Q: What does r2SCAN+rVV10 give for a gain peak (mostly the bend of NH bonded to two Si) in the infrared difference spectrum (after less before, reacting groups only, field normal to the surface, 20 cm-1 line width) of the step N-H* + N-HfCl3* → (N)2HfCl2* + HCl (earlier: HfCl4 binds at N-H and loses Cl as HCl) on (0001) face of beta-Si3N4 carrying 6.0 NH2 sites and 6.0 NH sites per nm² (simulation cell of 1.5 nm²) (remark: not checked against measurements; the product may have lower forms)?
A: The infrared intensity gained (per cell, as that of one line of the same height) is 5.5 km/mol.

Task: estimate the r2SCAN+rVV10 result for a gain peak (mostly the antisymmetric C-H stretch of CH3 bonded to N; the lower in wavenumber of 2 such) in the infrared difference spectrum (after less before, reacting groups only, field normal to the surface, 20 cm-1 line width) of the step SiMe3(NMe2) → SiMe3* + NMe2* on adsorbate-free hexagonal La2O3(0001) (simulation cell of 1.2 nm²) (remark: not checked against measurements; the product may have lower forms).
Answer: infrared intensity gained (per cell, as that of one line of the same height) 25 km/mol